DFT results

## GaVO4 [Fd-3m]
r2SCAN+D3(BJ)-ATM results
static dielectric constant: 11.3

## tetragonal In2Rh [I4/mcm]
PET-MAD-S 1.6 (machine-learned potential) results
remark: doubtful
shear modulus (Hill average): 40.45 GPa
Young's modulus (Hill average): 107.4 GPa
elastic constant C11: 193.4 GPa
elastic constant C12: 39.07 GPa
elastic constant C13: 68.43 GPa
elastic constant C33: 200.0 GPa

## tetragonal Zr3Te [P4/mmm]
MS0 results
remark: doubtful
mean Fermi velocity: 3.094 10⁵ m/s

## Zn4S3Se [Cm]
r2SCAN meta-GGA results
theoretical band gap: 2.40 eV